First-principles data

## Al2O3 (amorphous, 7.2 surface OH per nm²), C atom (bonded to 3 H and C; one of 4 alike) of intact adsorbed SiH2(NEt2)2, coverage 0.45 per nm²
r2SCAN+rVV10 results
remark: one small patch, and a learned potential made the glass; the surface is metastable, as it has a lower form
C–H bond length: 1.09 angstrom
bond length d(C-C): 1.53 angstrom
Δz above the uppermost heavy atom of the adsorbate-free surface: 1.5 angstrom

## amorphous In-Ga-Zn oxide (In:Ga:Zn = 2:3:1), O atom (bonded to 3 In and 1 Ga; 3.16 Å from the defect) at an O vacancy (charge 0; the missing O was bonded to 1 In, 1 Ga and 1 Zn; nearest metals In at 1.8 Å, Ga at 2.0 Å, Zn at 2.2 Å, In at 3.3 Å and In at 3.5 Å)
LAK on r2SCAN geometries results
remark: such values missed their lab check; a learned potential made the glass; includes a lasting rearrangement of the glass
C_Q (e²qQ/h) of ¹⁷O: 2.68 MHz

## magnesium oxide (MgO) [#225], boron–scandium defect pair (B_Mg–Sc_Mg), charge -1, spin 1/2, about Cs symmetry, nucleus: O with 5 Mg at 1.96 to 2.06 Å, 2.73 Å from the atom with the most spin, mean of 2 alike
DD-PBE0 on HSE06 geometries results
¹⁷O isotropic hyperfine coupling constant: -39.2 MHz
uniaxial hyperfine constant b of the oxygen-17 nucleus (A∥ = a + 2b): -4.67 MHz
¹⁷O quadrupolar coupling constant C_Q: 1.56 MHz
spin-up minus spin-down electron count in the atom's Voronoi cell: 0.039 electrons

## w-aluminum nitride, magnesium–oxygen defect pair (Mg_Al–O_N), charge +1, spin 1/2, about Cs symmetry, nucleus: Al with 4 N at 1.89 Å, 2.89 Å from the atom with the most spin
HSE06 hybrid DFT results
remark: rough, as it's sensitive to the k-mesh; the isotropic part lacks core polarization
principal ²⁷Al hyperfine coupling of smallest magnitude: 7.78 MHz
principal ²⁷Al hyperfine coupling of second-largest magnitude: 7.79 MHz
largest-magnitude principal value of the ²⁷Al hyperfine tensor: 9.09 MHz

## reaction of SnH3(CH3) with H2 to form SnH4 and CH4 in the gas phase
PBE0-D3(BJ)//ωB97X-D3(BJ) results
remark: the same calculation in ωB97M-V missed its lab check on activation energies
ΔH‡(298 K) relative to separated reactants on the singlet surface: 270.8 kJ mol⁻¹

## P diffusion along the coincidence interface of Rh(111) with O-terminated α-quartz SiO2(0001), matched at 13:4 surface cells, rotated by 13.9°, SiO2 strained by -1.5% and -1.5%
RPBE results
remark: the same calculation in r2SCAN missed its lab check; an idealized interface; metastable, as the host can rebuild around the defect
segregation energy referenced to the solute's lowest-energy site in bulk Rh (negative values favor segregation): -1.60 eV

## W(CO)6 adsorbed on Si(110), with one H on each top Si atom, coverage 0.80 per nm², intact
RPBE-D3//r2SCAN+rVV10 results
remark: not checked against measurements
binding energy to the surface (negative if bound): -0.34 eV

## short-circuited Mo(110)/Hf0.5Zr0.5O2(001)/Mo(110) capacitor with a polar Pca2_1 film, 8 cation planes thick, ordered alloy, bcc Mo strained to fit the film, abrupt single-domain model, polarization counted from cubic fluorite, with Sc in place of all the outermost cations and 1/2 O removed for each outermost cation at its top interface, at the bottom electrode
r2SCAN+rVV10 results
remark: this method missed its lab check; includes any change in the interface's bonding
ΔΦ_B for electrons (P away from electrode − P toward electrode): -0.01 eV
effective screening length of the metal–ferroelectric interface: -0.001 angstrom

## a-Ga-Zn-O (cation ratio Ga:Zn = 5:1), O atom (neighbours Ga at 1.82 Å (which has 4 O), Ga at 1.85 Å (4 O), Ga at 1.95 Å (5 O)), defect-free, quenched sample 1, 1 eV broadening, energy scale calibrated to ZnO's measured peak
LAK with a full core hole on r2SCAN geometries results
remark: not checked against measurements; a learned potential made the glass
peak absorption cross section at the oxygen K edge (1st peak out of 4): 1.37 Mb
X-ray absorption cross-section σ at the 2nd of 4 O K-edge peaks: 0.91 Mb
O K-edge XAS peak height (absolute cross section, 3rd of 4 peaks): 0.69 Mb
photoabsorption cross-section σ at O K-edge peak 4 of 4: 0.37 Mb

## a-In-Zn-O (cation ratio In:Zn = 2:1), In atom (bonded to 5 O; to 6 O without the defect; 2.75 Å from the defect) at an O vacancy holding two H (charge 0; as two H on metals; the missing O was bonded to 4 In; nearest metals In at 2.1 Å, In at 2.3 Å, In at 2.4 Å, In at 2.8 Å and Zn at 3.7 Å)
LAK on r2SCAN geometries results
remark: such values missed their lab check, which had only other elements; a learned potential made the glass
¹¹⁵In quadrupolar coupling constant C_Q: -120 MHz

## α-quartz silica [#154], boron–nitrogen defect pair (B_Si–N_O), in its lowest form at each charge
HSE06 hybrid DFT results
remark: the supercell may bias an open shell's anisotropy; not checked against measurements
ΔE_f (q = -1, E_F = E_VBM) at a hydrostatic volume change ΔV/V_0 = -1.5%: -37 meV
ΔE_f (q = -1, E_F = E_VBM) at a hydrostatic volume change ΔV/V_0 = +1.5%: 34 meV
formation energy at -2% (001) biaxial strain relative to the unstrained crystal, charge state -1, Fermi level at the valence band maximum: -65 meV
formation energy at +2% (001) biaxial strain relative to the unstrained crystal, charge state -1, Fermi level at the valence band maximum: 49 meV
change in defect formation energy at -1% strain under uniaxial stress along [100] for charge state -1, most favorable orientation, Fermi level at the VBM: -31 meV
change in defect formation energy at +1% strain under uniaxial stress along [100] for charge state -1, most favorable orientation, Fermi level at the VBM: -13 meV

## the aqueous cleavage of the Si-O bond of Si(C2H5)(CH3)2-OSiH3 (a cluster model of a silylated oxide or low-k film) by acid hydrolysis with H3O⁺, 3 further explicit waters, etchant at 1 mol/L, direct path with no adduct
r2SCAN-D4/SMD//B3LYP-D4 results
remark: this method missed its lab check; the change with temperature is unreliable; probably too high, as the hydronium must stay beside the bond
log10 of the reaction rate per bond in 1/s from the Eyring equation at 80 °C with 1 M etchant: -4.3
log10 of the reaction rate per bond in 1/s from the Eyring equation at 160 °C with 1 M etchant: -2.7